Relaxed structures from a DFT study of these cases:
- H2 adsorbed on hydroxylated monoclinic ZrO2(-111), with 4.5 bridging OH per nm², carrying the product of O-H* + Ru(PhEt)(Et-chd) → O-Ru(PhEt)(Et-chd·H)*
- the reaction Ru(PhEt)(Et-chd·H)* + H2 → RuH(PhEt)(Et-chd·H)* + H* (with that H on an atom that held the fragment) on hydroxylated monoclinic ZrO2(-111), with 4.5 bridging OH per nm², carrying the product of O-H* + Ru(PhEt)(Et-chd) → O-Ru(PhEt)(Et-chd·H)*
- the reaction Ru(PhEt)(Et-chd·H)* + H2 → Ru(Et-chd·H)(H2)* + PhEt (with further changes of bonds, with the co-reactant's H-H bond parted) on hydroxylated monoclinic ZrO2(-111), with 4.5 bridging OH per nm², carrying the product of O-H* + Ru(PhEt)(Et-chd) → O-Ru(PhEt)(Et-chd·H)*
- the reaction Ru(PhEt)(Et-chd·H)* + H2 → RuH(PhEt)* + Et-chd·H2 on hydroxylated monoclinic ZrO2(-111), with 4.5 bridging OH per nm², carrying the product of O-H* + Ru(PhEt)(Et-chd) → O-Ru(PhEt)(Et-chd·H)*

They can include metastable forms and reference structures, such as a clean host or a free molecule. Learned potentials proposed many of the starting structures, and made any amorphous part.

A slab (C16H36O78RuZr36), relaxed in r2SCAN+rVV10 with the first 45 atoms held:
167
Lattice="11.9703 0 0 -4.9808 11.1149 0 0 0 30" pbc="T T F"
H 0.136 2.003 6.001
H 6.455 5.707 6.001
H 0.808 9.414 6
H 7.439 2.71 6.131
H 1.79 6.416 6.131
H -3.862 10.115 6.135
O -0.314 2.757 6.399
O 6.005 6.461 6.4
O 0.357 10.167 6.4
O 7.946 3.331 6.665
O 2.297 7.037 6.664
O -3.355 10.739 6.665
O 10.665 0.424 7.316
O 5.014 4.129 7.315
O -0.636 7.834 7.316
O 4.15 0.677 7.63
O 8.146 0.699 7.563
Zr 9.684 2.355 7.648
O -1.501 4.382 7.631
O 2.496 4.404 7.561
Zr 4.033 6.059 7.648
O -3.154 8.109 7.562
O 4.819 8.087 7.63
Zr -1.617 9.764 7.648
Zr 3.741 2.632 8.046
Zr -1.91 6.337 8.046
Zr 4.411 10.042 8.046
Zr 6.226 0.108 8.101
Zr 0.575 3.813 8.1
Zr 6.894 7.518 8.101
O 1.75 2.014 8.175
O 8.07 5.719 8.178
O 2.42 9.424 8.178
Zr 0.501 0.4 8.405
Zr 6.821 4.106 8.405
Zr 1.17 7.811 8.405
O 5.89 2.14 8.743
O 0.24 5.845 8.743
O 6.559 9.55 8.743
O -0.659 2.231 9.026
O 5.661 5.936 9.027
O 0.01 9.641 9.027
O 8.57 3.07 9.241
O 2.919 6.775 9.241
O -2.731 10.48 9.241
O 3.791 2.999 10.002
O -1.849 6.732 9.993
O 4.46 10.432 9.974
O 6.678 0.203 10.304
O 1.042 3.89 10.336
O 7.346 7.58 10.301
O 0.246 0.329 10.541
O 6.565 4.022 10.548
O 0.914 7.716 10.54
Zr 6.237 9.436 10.84
Zr 5.549 2.027 10.851
Zr -0.095 5.739 10.854
O 4.241 0.459 11.043
O -1.398 4.177 11.019
O 4.919 7.869 11.038
Zr 0.402 9.738 11.117
Zr -0.276 2.336 11.176
Zr 6.044 6.038 11.169
Zr 8.621 3.571 11.254
Zr 2.978 7.245 11.251
Zr -2.698 10.937 11.296
O 9.737 1.75 11.407
O 4.081 5.414 11.409
O -1.53 9.138 11.45
Zr 8.431 0.176 11.564
Zr 2.776 3.844 11.616
Zr -2.884 7.592 11.598
O 1.783 1.842 11.935
O 8.115 5.6 11.889
O 2.466 9.276 11.854
O -4.001 9.391 12.022
O 7.302 2.007 12.109
O 1.652 5.69 12.131
O 5.216 10.364 12.398
O 4.546 2.871 12.479
O -1.098 6.61 12.46
O 0.519 10.296 13.123
O -0.225 2.815 13.206
O 6.079 6.444 13.192
O 8.986 3.685 13.392
O 3.346 7.363 13.392
O -2.37 11.011 13.512
O 8.098 0.053 13.671
O 2.439 3.73 13.735
O -3.167 7.491 13.725
Zr 7.84 5.497 14.024
Zr 2.235 9.18 13.994
Zr 1.511 1.744 14.074
Zr 7.795 2.107 14.308
O 6.594 3.887 14.322
Zr 2.11 5.789 14.324
O 0.936 7.616 14.251
O 0.263 0.163 14.435
Zr 4.596 3.255 14.428
Zr -1.053 7.02 14.393
Zr 5.233 10.669 14.35
O 6.341 8.825 14.518
Zr -3.617 9.424 14.594
Zr -0.554 10.969 14.627
O 9.828 1.547 14.757
Zr -1.35 3.564 14.781
O 4.176 5.209 14.808
Zr 4.963 7.258 14.764
O 5.873 1.484 14.853
O 0.189 5.236 14.866
O -1.4 9.043 14.944
O -2.311 5.489 15.112
O 3.946 9.201 15.137
O 3.333 1.685 15.16
O 1.104 9.994 15.736
O 0.379 2.632 15.796
O 6.755 6.356 15.758
O 8.687 3.158 16.044
O 2.991 6.85 16.038
H 0.896 3.325 16.222
H 7.279 7.044 16.196
H 1.644 10.654 16.184
H 8.234 3.921 16.421
H 2.559 7.63 16.405
H 6.321 10.74 16.388
O -3.699 9.323 16.503
H 5.069 3.974 16.883
H 5.986 8.555 16.867
H 5.159 3.235 16.984
H -0.818 9.024 16.994
H -2.173 6.756 17.261
C 5.927 10.633 17.401
H 9.978 0.094 17.48
H 0.343 6.843 17.497
C 5.748 9.149 17.75
H 4.182 0.277 17.761
H -0.286 5.225 17.782
H 0.382 1.104 17.931
H 4.707 8.94 18.027
C -1.19 9.263 17.983
C -0.281 6.246 18.168
C 0.002 0.142 18.259
C -1.704 6.799 18.251
H 7.245 6.768 18.334
H 4.774 6.639 18.387
C -1.213 10.606 18.382
Ru -3.393 9.749 18.496
C -1.749 8.21 18.757
H -2.315 6.164 18.899
C 6.676 8.767 18.884
H 0.199 6.244 19.149
C 6.723 7.275 19.152
C 5.343 6.628 19.319
H 5.446 5.586 19.629
C -4.875 10.89 19.609
C -1.897 10.921 19.579
H 2.961 0.841 19.877
C -2.291 8.544 20.026
H 4.75 7.146 20.079
H 7.308 7.089 20.058
C 6.341 9.67 20.071
H 5.262 9.836 20.238
H 0.539 0.468 20.324
C -2.336 9.881 20.451
H -2.682 7.762 20.666
H 6.765 9.283 21.003
H -2.8 10.13 21.397

A slab (C16H34O78RuZr36), relaxed in r2SCAN+rVV10 with the first 45 atoms held:
165
Lattice="11.9703 0 0 -4.9808 11.1149 0 0 0 30" pbc="T T F"
H 0.136 2.003 6.001
H 6.455 5.707 6.001
H 0.808 9.414 6
H 7.439 2.71 6.131
H 1.79 6.416 6.131
H -3.862 10.115 6.135
O -0.314 2.757 6.399
O 6.005 6.461 6.4
O 0.357 10.167 6.4
O 7.946 3.331 6.665
O 2.297 7.037 6.664
O -3.355 10.739 6.665
O 10.665 0.424 7.316
O 5.014 4.129 7.315
O -0.636 7.834 7.316
O 4.15 0.677 7.63
O 8.146 0.699 7.563
Zr 9.684 2.355 7.648
O -1.501 4.382 7.631
O 2.496 4.404 7.561
Zr 4.033 6.059 7.648
O -3.154 8.109 7.562
O 4.819 8.087 7.63
Zr -1.617 9.764 7.648
Zr 3.741 2.632 8.046
Zr -1.91 6.337 8.046
Zr 4.411 10.042 8.046
Zr 6.226 0.108 8.101
Zr 0.575 3.813 8.1
Zr 6.894 7.518 8.101
O 1.75 2.014 8.175
O 8.07 5.719 8.178
O 2.42 9.424 8.178
Zr 0.501 0.4 8.405
Zr 6.821 4.106 8.405
Zr 1.17 7.811 8.405
O 5.89 2.14 8.743
O 0.24 5.845 8.743
O 6.559 9.55 8.743
O -0.659 2.231 9.026
O 5.661 5.936 9.027
O 0.01 9.641 9.027
O 8.57 3.07 9.241
O 2.919 6.775 9.241
O -2.731 10.48 9.241
O 3.796 3.016 9.992
O -1.849 6.728 9.992
O 4.47 10.444 9.973
O 6.681 0.199 10.306
O 1.038 3.9 10.327
O 7.352 7.595 10.308
O 0.242 0.322 10.545
O 6.567 4.027 10.546
O 0.91 7.72 10.541
Zr 5.556 2.034 10.844
Zr 6.235 9.437 10.838
Zr -0.094 5.737 10.854
O 4.243 0.465 11.012
O -1.404 4.172 11.002
O 4.913 7.867 10.994
Zr 0.39 9.745 11.139
Zr -0.275 2.338 11.189
Zr 6.037 6.046 11.167
Zr 8.624 3.568 11.259
Zr 2.973 7.255 11.254
Zr -2.691 10.969 11.274
O 9.749 1.732 11.442
O 4.091 5.427 11.428
O -1.543 9.143 11.441
Zr 8.422 0.164 11.562
Zr 2.77 3.853 11.603
Zr -2.875 7.582 11.591
O 1.786 1.872 11.907
O 8.103 5.598 11.89
O 2.445 9.282 11.863
O 7.308 2.006 12.1
O 1.652 5.697 12.125
O -3.994 9.396 12.064
O 4.545 2.879 12.449
O 5.149 10.247 12.404
O -1.106 6.6 12.461
O -0.207 2.902 13.199
O 6.106 6.558 13.193
O 0.487 10.291 13.162
O 9.011 3.694 13.393
O 3.349 7.373 13.393
O -2.295 11.055 13.433
O 8.106 0.06 13.675
O 2.449 3.743 13.716
O -3.173 7.508 13.714
O 0.204 0.203 13.963
Zr 7.856 5.511 14.024
Zr 2.235 9.19 14.005
Zr 1.524 1.755 14.072
O 6.601 3.902 14.241
O 0.939 7.619 14.245
Zr 7.797 2.11 14.302
Zr 2.105 5.79 14.325
Zr 5.257 10.699 14.326
Zr 4.61 3.268 14.386
Zr -1.054 7.026 14.4
Zr -3.572 9.55 14.366
Zr -0.583 10.972 14.703
O 5.887 1.498 14.843
O 9.841 1.541 14.779
Zr -1.329 3.582 14.778
O 4.188 5.235 14.78
Zr 4.97 7.264 14.769
O 6.468 8.93 14.779
O 0.186 5.243 14.888
O -1.443 9.012 14.916
O 3.37 1.727 15.102
O -2.322 5.507 15.127
O 3.99 9.183 15.121
O 0.36 2.535 15.743
O 1.121 9.995 15.744
O 6.702 6.276 15.759
O 8.66 3.165 16.031
O 2.99 6.841 16.04
O -3.227 10.64 16.067
H 1.646 10.645 16.224
H 7.22 6.841 16.342
H 0.893 2.944 16.438
H 8.207 3.927 16.409
H 2.534 7.599 16.422
H 5.241 4.078 16.678
H -3.113 8.227 16.693
H 6.584 8.787 16.954
H 6.164 2.677 17.266
H -0.721 9.246 17.259
H 2.939 4.469 17.375
C 5.432 3.436 17.55
C -3.41 8.291 17.745
H -1.012 6.86 17.845
Ru 1.813 0.083 17.91
C 2.93 3.511 17.891
C 7.103 8.773 17.912
C 4.163 2.796 18.034
H 6.927 4.857 18.237
H 8.683 7.282 18.165
C -0.997 9.001 18.286
H 6.162 10.719 18.442
C 1.791 3.05 18.483
H 0.887 3.653 18.462
H 0.524 7.46 18.472
C -2.472 9.246 18.488
C 7.093 10.159 18.517
C 6.027 4.367 18.614
C -0.561 7.556 18.559
H 6.545 8.097 18.576
C 4.183 1.643 18.775
H 5.311 5.145 18.886
H -0.434 9.676 18.94
H 5.137 1.153 18.956
C 1.77 1.824 19.231
C 3.014 1.111 19.411
H 6.282 3.806 19.516
H -0.848 7.227 19.562
C -4.047 10.372 19.657
C -2.995 9.329 19.914
H 0.977 1.744 19.961
H 3.174 0.495 20.287
H -3.382 8.372 20.308
H -4.366 11.033 20.456
H -2.237 9.681 20.615

A slab (C8H22O78RuZr36), relaxed in r2SCAN+rVV10 with the first 45 atoms held:
145
Lattice="11.9703 0 0 -4.9808 11.1149 0 0 0 30" pbc="T T F"
H 0.136 2.003 6.001
H 6.455 5.707 6.001
H 0.808 9.414 6
H 7.439 2.71 6.131
H 1.79 6.416 6.131
H -3.862 10.115 6.135
O -0.314 2.757 6.399
O 6.005 6.461 6.4
O 0.357 10.167 6.4
O 7.946 3.331 6.665
O 2.297 7.037 6.664
O -3.355 10.739 6.665
O 10.665 0.424 7.316
O 5.014 4.129 7.315
O -0.636 7.834 7.316
O 4.15 0.677 7.63
O 8.146 0.699 7.563
Zr 9.684 2.355 7.648
O -1.501 4.382 7.631
O 2.496 4.404 7.561
Zr 4.033 6.059 7.648
O -3.154 8.109 7.562
O 4.819 8.087 7.63
Zr -1.617 9.764 7.648
Zr 3.741 2.632 8.046
Zr -1.91 6.337 8.046
Zr 4.411 10.042 8.046
Zr 6.226 0.108 8.101
Zr 0.575 3.813 8.1
Zr 6.894 7.518 8.101
O 1.75 2.014 8.175
O 8.07 5.719 8.178
O 2.42 9.424 8.178
Zr 0.501 0.4 8.405
Zr 6.821 4.106 8.405
Zr 1.17 7.811 8.405
O 5.89 2.14 8.743
O 0.24 5.845 8.743
O 6.559 9.55 8.743
O -0.659 2.231 9.026
O 5.661 5.936 9.027
O 0.01 9.641 9.027
O 8.57 3.07 9.241
O 2.919 6.775 9.241
O -2.731 10.48 9.241
O 3.789 2.997 9.997
O -1.846 6.724 9.99
O 4.46 10.425 9.979
O 6.677 0.2 10.307
O 1.039 3.891 10.333
O 7.35 7.592 10.306
O 0.247 0.322 10.543
O 6.562 4.02 10.545
O 0.913 7.72 10.541
Zr 5.554 2.03 10.846
Zr 6.232 9.438 10.842
Zr -0.091 5.737 10.857
O 4.241 0.461 11.044
O -1.399 4.175 11.022
O 4.92 7.874 11.036
Zr 0.398 9.74 11.132
Zr -0.28 2.336 11.177
Zr 6.041 6.038 11.17
Zr 8.619 3.568 11.258
Zr 2.974 7.251 11.256
Zr -2.691 10.948 11.286
O 9.735 1.745 11.404
O 4.08 5.42 11.404
O -1.541 9.139 11.441
Zr 8.427 0.174 11.571
Zr 2.773 3.852 11.609
Zr -2.877 7.575 11.58
O 1.779 1.846 11.929
O 8.107 5.592 11.886
O 2.46 9.28 11.865
O 7.301 2.003 12.11
O 1.652 5.695 12.125
O -4.006 9.393 12.071
O 5.22 10.369 12.404
O 4.551 2.892 12.458
O -1.096 6.608 12.458
O 0.5 10.286 13.146
O -0.234 2.806 13.206
O 6.072 6.445 13.19
O 8.984 3.675 13.394
O 3.348 7.367 13.395
O -2.374 11.016 13.491
O 8.101 0.046 13.675
O 2.432 3.737 13.717
O -3.176 7.475 13.682
Zr 7.83 5.496 14.036
Zr 2.233 9.178 14.012
Zr 1.503 1.751 14.071
O 0.931 7.614 14.24
Zr 7.797 2.102 14.318
O 6.595 3.885 14.335
Zr 2.104 5.789 14.329
Zr 4.598 3.253 14.401
Zr -1.06 7.021 14.401
Zr -3.608 9.419 14.423
Zr 5.24 10.663 14.356
O 0.263 0.146 14.455
O 6.35 8.838 14.522
Zr -0.569 10.954 14.673
O 5.874 1.481 14.839
O 9.83 1.535 14.779
Zr -1.355 3.567 14.79
O 4.173 5.2 14.816
Zr 4.967 7.247 14.778
O 0.184 5.237 14.874
O -1.433 9.034 14.889
O 3.342 1.702 15.1
O -2.318 5.492 15.104
O 3.959 9.199 15.162
O 6.75 6.384 15.748
O 1.102 9.985 15.749
O 0.374 2.625 15.776
O 8.689 3.162 16.043
O 2.98 6.849 16.026
H 7.283 7.09 16.163
H 1.644 10.632 16.215
H 0.893 3.279 16.256
H 8.241 3.924 16.428
H 2.533 7.61 16.413
O -3.689 8.762 16.375
H -2.81 10.941 16.496
H 5.401 1.61 17.231
Ru -3.156 9.955 17.674
H 4.56 3.044 17.804
C 4.825 2.015 18.074
C 3.572 1.221 18.249
H 2.119 2.782 18.168
C 2.327 1.723 18.276
H -0.402 10.366 18.297
H 0.222 1.084 18.363
C 1.244 0.766 18.531
C -1.344 10.877 18.479
H 6.635 2.577 19.137
C 5.714 2.021 19.321
C -2.191 10.336 19.511
C -3.497 10.883 19.54
H 5.988 1.004 19.61
H -1.909 9.478 20.11
H 5.194 2.478 20.164
H -4.284 10.472 20.161

A slab (C16H36O78RuZr36), relaxed in r2SCAN+rVV10 with the first 45 atoms held:
167
Lattice="11.9703 0 0 -4.9808 11.1149 0 0 0 30" pbc="T T F"
H 0.136 2.003 6.001
H 6.455 5.707 6.001
H 0.808 9.414 6
H 7.439 2.71 6.131
H 1.79 6.416 6.131
H -3.862 10.115 6.135
O -0.314 2.757 6.399
O 6.005 6.461 6.4
O 0.357 10.167 6.4
O 7.946 3.331 6.665
O 2.297 7.037 6.664
O -3.355 10.739 6.665
O 10.665 0.424 7.316
O 5.014 4.129 7.315
O -0.636 7.834 7.316
O 4.15 0.677 7.63
O 8.146 0.699 7.563
Zr 9.684 2.355 7.648
O -1.501 4.382 7.631
O 2.496 4.404 7.561
Zr 4.033 6.059 7.648
O -3.154 8.109 7.562
O 4.819 8.087 7.63
Zr -1.617 9.764 7.648
Zr 3.741 2.632 8.046
Zr -1.91 6.337 8.046
Zr 4.411 10.042 8.046
Zr 6.226 0.108 8.101
Zr 0.575 3.813 8.1
Zr 6.894 7.518 8.101
O 1.75 2.014 8.175
O 8.07 5.719 8.178
O 2.42 9.424 8.178
Zr 0.501 0.4 8.405
Zr 6.821 4.106 8.405
Zr 1.17 7.811 8.405
O 5.89 2.14 8.743
O 0.24 5.845 8.743
O 6.559 9.55 8.743
O -0.659 2.231 9.026
O 5.661 5.936 9.027
O 0.01 9.641 9.027
O 8.57 3.07 9.241
O 2.919 6.775 9.241
O -2.731 10.48 9.241
O 3.791 2.993 9.999
O -1.851 6.733 9.989
O 4.459 10.429 9.979
O 6.681 0.202 10.308
O 1.039 3.887 10.331
O 7.344 7.581 10.302
O 0.246 0.328 10.54
O 6.565 4.02 10.548
O 0.914 7.72 10.54
Zr 5.554 2.024 10.848
Zr 6.235 9.439 10.844
Zr -0.097 5.739 10.85
O -1.4 4.176 11.02
O 4.92 7.872 11.044
O 4.243 0.458 11.052
Zr 0.403 9.742 11.13
Zr -0.277 2.332 11.171
Zr 6.041 6.038 11.165
Zr 8.621 3.567 11.255
Zr 2.974 7.248 11.25
Zr -2.695 10.933 11.298
O 9.734 1.749 11.401
O 4.079 5.416 11.399
O -1.53 9.136 11.451
Zr 8.434 0.174 11.574
Zr 2.774 3.848 11.604
Zr -2.887 7.593 11.593
O 1.784 1.837 11.932
O 8.113 5.598 11.888
O 2.468 9.28 11.858
O -4.002 9.393 12.025
O 7.301 2.003 12.117
O 1.649 5.691 12.118
O -1.106 6.606 12.448
O 5.229 10.379 12.412
O 4.556 2.887 12.465
O 0.508 10.286 13.146
O -0.234 2.799 13.2
O 6.07 6.424 13.192
O 8.981 3.675 13.394
O 3.351 7.353 13.387
O -2.37 11.006 13.529
O 8.105 0.048 13.683
O 2.437 3.735 13.712
O -3.169 7.489 13.717
Zr 7.836 5.497 14.018
Zr 2.238 9.175 14
Zr 1.512 1.743 14.064
O 0.932 7.614 14.207
Zr 7.797 2.098 14.322
Zr 2.101 5.783 14.315
Zr 4.598 3.253 14.407
O 6.6 3.886 14.36
Zr -1.052 7.027 14.378
Zr 5.245 10.658 14.371
O 0.267 0.156 14.504
O 6.337 8.81 14.507
Zr -3.619 9.412 14.601
Zr -0.557 10.957 14.673
O 9.833 1.54 14.784
Zr -1.349 3.563 14.777
O 4.175 5.195 14.832
Zr 4.956 7.243 14.763
O 5.87 1.482 14.865
O 0.18 5.252 14.867
O -1.404 9.027 14.966
O 3.331 1.711 15.138
O -2.313 5.488 15.102
O 3.954 9.183 15.148
O 1.133 9.962 15.739
O 0.407 2.685 15.754
O 6.773 6.385 15.756
O 2.945 6.84 16.014
O 8.692 3.16 16.052
H 0.914 3.37 16.201
H 7.255 7.13 16.154
H 1.667 10.613 16.207
H 8.213 3.92 16.401
H 2.495 7.606 16.389
O -3.716 9.228 16.5
H 6.079 9.947 16.622
H 0.462 0.665 16.86
H 3.784 0.238 17.048
H -2.818 6.289 17.042
H -1.009 8.011 17.103
H -1.325 10.611 17.072
H 5.438 7.593 17.508
C 5.983 10.38 17.621
H 4.963 10.77 17.745
C 0.035 0.376 17.813
H 3.473 9.085 17.904
C -2.656 6.85 17.957
C -1.591 7.805 17.994
H 7.047 5.393 18.081
H -0.433 1.284 18.216
C 5.313 8.075 18.485
Ru -3.57 8.905 18.531
H 9.016 3.921 18.646
C 6.241 9.26 18.612
H 3.227 7.525 18.69
C 3.838 8.429 18.696
H 2.034 0.484 18.771
C -3.876 11.036 18.764
C 7.529 5.459 19.061
C 8.491 6.607 19.061
C -1.33 8.529 19.149
H 5.596 7.317 19.22
H -0.505 9.226 19.2
H 7.542 3.318 19.401
C 8.251 4.148 19.39
H 3.691 8.936 19.653
H 6.743 5.637 19.798
C -4.265 10.378 19.948
C 6.294 9.876 20.01
C -3.331 7.473 20.179
C -2.262 8.418 20.212
H 5.538 10.659 20.198
H 8.732 4.201 20.369
H 6.181 9.113 20.785
H -3.667 10.468 20.849
H 7.986 7.366 21.037
H -2.132 9.033 21.093

A slab (C16H36O78RuZr36), relaxed in r2SCAN+rVV10 with the first 45 atoms held:
167
Lattice="11.9703 0 0 -4.9808 11.1149 0 0 0 30" pbc="T T F"
H 0.136 2.003 6.001
H 6.455 5.707 6.001
H 0.808 9.414 6
H 7.439 2.71 6.131
H 1.79 6.416 6.131
H -3.862 10.115 6.135
O -0.314 2.757 6.399
O 6.005 6.461 6.4
O 0.357 10.167 6.4
O 7.946 3.331 6.665
O 2.297 7.037 6.664
O -3.355 10.739 6.665
O 10.665 0.424 7.316
O 5.014 4.129 7.315
O -0.636 7.834 7.316
O 4.15 0.677 7.63
O 8.146 0.699 7.563
Zr 9.684 2.355 7.648
O -1.501 4.382 7.631
O 2.496 4.404 7.561
Zr 4.033 6.059 7.648
O -3.154 8.109 7.562
O 4.819 8.087 7.63
Zr -1.617 9.764 7.648
Zr 3.741 2.632 8.046
Zr -1.91 6.337 8.046
Zr 4.411 10.042 8.046
Zr 6.226 0.108 8.101
Zr 0.575 3.813 8.1
Zr 6.894 7.518 8.101
O 1.75 2.014 8.175
O 8.07 5.719 8.178
O 2.42 9.424 8.178
Zr 0.501 0.4 8.405
Zr 6.821 4.106 8.405
Zr 1.17 7.811 8.405
O 5.89 2.14 8.743
O 0.24 5.845 8.743
O 6.559 9.55 8.743
O -0.659 2.231 9.026
O 5.661 5.936 9.027
O 0.01 9.641 9.027
O 8.57 3.07 9.241
O 2.919 6.775 9.241
O -2.731 10.48 9.241
O 3.789 2.991 10.002
O -1.845 6.72 9.994
O 4.454 10.423 9.976
O 6.676 0.202 10.306
O 1.039 3.891 10.338
O 7.347 7.582 10.303
O 0.245 0.326 10.538
O 6.563 4.019 10.547
O 0.915 7.717 10.541
Zr 5.553 2.027 10.848
Zr 6.23 9.438 10.841
Zr -0.093 5.74 10.866
O -1.397 4.179 11.037
O 4.245 0.46 11.052
O 4.921 7.872 11.053
Zr 0.402 9.737 11.125
Zr -0.279 2.334 11.177
Zr 6.045 6.034 11.169
Zr 8.619 3.571 11.26
Zr 2.977 7.247 11.253
Zr -2.693 10.943 11.286
O 9.729 1.755 11.395
O 4.076 5.414 11.397
O -1.536 9.137 11.439
Zr 8.427 0.18 11.569
Zr 2.774 3.844 11.613
Zr -2.873 7.576 11.583
O 1.777 1.84 11.929
O 8.113 5.593 11.892
O 2.462 9.278 11.865
O -4 9.39 12.034
O 7.298 2.009 12.118
O 1.654 5.691 12.133
O 5.221 10.407 12.385
O 4.553 2.882 12.473
O -1.078 6.626 12.477
O 0.491 10.256 13.143
O -0.238 2.779 13.214
O 6.062 6.393 13.188
O 8.977 3.682 13.405
O 3.329 7.36 13.396
O -2.381 11.011 13.494
O 8.089 0.042 13.674
O 2.431 3.715 13.723
O -3.159 7.471 13.685
Zr 7.822 5.498 14.043
Zr 2.231 9.175 14.012
Zr 1.497 1.734 14.073
Zr 7.798 2.106 14.326
Zr 2.105 5.777 14.321
O 0.927 7.618 14.304
Zr 5.225 10.654 14.344
Zr 4.59 3.237 14.417
O 6.595 3.885 14.39
Zr -1.064 7.027 14.433
O 6.29 8.811 14.362
Zr -3.652 9.392 14.449
O 0.256 0.136 14.495
Zr -0.572 10.954 14.654
O 5.86 1.481 14.84
O 9.82 1.533 14.763
Zr -1.35 3.566 14.792
O 0.175 5.219 14.827
O 4.169 5.186 14.801
Zr 4.959 7.242 14.765
O -1.456 9.073 15.008
O -2.317 5.497 15.126
O 3.316 1.675 15.165
O 3.951 9.197 15.172
O 6.759 6.461 15.742
O 1.118 10.023 15.74
O 0.371 2.603 15.781
O 2.995 6.821 16.032
H 7.257 7.258 16.049
O 8.72 3.156 16.056
H 1.649 10.699 16.173
O -3.894 8.893 16.301
H 0.887 3.163 16.369
H 8.278 3.918 16.448
H 2.567 7.585 16.435
H 6.773 11.049 16.856
H 0.594 5.937 17.129
H 0.525 8.393 17.112
H -2.531 7.129 17.302
H 5.971 8.943 17.494
H 2.069 0.399 17.597
H 8.722 7.045 17.736
C -0.025 6.459 17.849
C -0.064 7.828 17.827
H -1.042 3.811 17.866
C 6.952 10.846 17.911
Ru -2.889 8.727 17.99
H 1.473 4.148 18.239
C -3.528 10.826 18.173
C 6.306 9.518 18.359
H 11.497 0.577 18.458
C -0.635 4.204 18.807
C -0.746 5.703 18.813
H 6.577 6.753 18.753
C -0.853 8.555 18.778
H 0.857 2.619 18.886
C 0.801 3.706 18.981
H -0.56 9.579 18.98
H 5.422 9.716 18.981
C 7.309 8.716 19.181
C -3.067 10.354 19.408
H -1.268 3.789 19.595
C 6.824 7.358 19.633
C -1.497 6.384 19.739
C -1.597 7.805 19.742
H -2.129 10.699 19.832
H 1.191 3.987 19.961
H 4.728 7.815 20.042
H 7.639 6.846 20.152
C -4.1 9.648 20.253
H -2.008 5.828 20.52
C 5.604 7.422 20.559
H -1.935 8.278 20.652
H 7.113 10.331 20.674
H 5.351 6.426 20.927
H -3.656 9.104 21.086
H 5.799 8.059 21.425
